Within PET-OMAD-S (machine-learned potential), rhombohedral Ge1 Mg2 Se6 Ti1 (space group R3, no. 146) is found to have a bulk modulus B of 61 GPa.

Within PET-OMAD-S (machine-learned potential), orthorhombic In1 N5 Sc3 Y1 (space group Imm2, no. 44) is found to have a bulk modulus B of 185 GPa.

Within SevenNet-l3i5 (machine-learned potential), CaCrOS (space group Cmc21) (remark: doubtful: it relaxed to a cell whose proportions differ from the given one's by over 8%) is found to have a bulk modulus B of 46 GPa.

tetragonal Mo1 Ni3 Zn2 (space group P4/mmm, no. 123) was studied in GGA-PBEsol, where its bulk modulus B equals 197 GPa.